r2SCAN meta-GGA run on ZrPtAl2 (Pnma) finished: C_abs/V of a small sphere in water (400–700 nm) = 12 μm²/μm³, C_abs/V of a small sphere in water (700–1350 nm) = 3.4 μm²/μm³
r2SCAN meta-GGA run on cubic Laves phase YbRh2 finished: C_abs/V of a small sphere in water (400–700 nm) = 16 μm²/μm³, C_abs/V of a small sphere in water (700–1350 nm) = 2.9 μm²/μm³